Simulation summary

* beta-trisilicon tetranitride, started as P63: GGA-PBE relative energy E$_{rel}$ (reference: P63/m structure) 0.00 meV/atom